Crystal  Symmetry  System  Method  Remark  Result
CdZnSi2SbP3  #1  at 8 GPa  MACE-MPA-0 (machine-learned potential)  without LO-TO splitting  highest Γ-point phonon frequency 488 cm^-1
LiBaScP2  I-4m2  -  hybrid DFT (HSE06)  -  conduction-band effective mass 0.41 mₑ
BaScPd2Ga2  P-3m1  on the lattice of BaYPd2Ga2  DFT (r2SCAN)  -  basal-plane ρ_e-ph at 300 K 40.70 micro-ohm cm; phonon-limited resistivity along the c axis at 300 K 252.2 micro-ohm cm; λ_ep 0.659; mean free path l_e of conduction electrons at 300 K 3.042 nm
CuZnSn2O6  #146  -  DFT (LDA)  -  magnetization M 0.10 μ_B/atom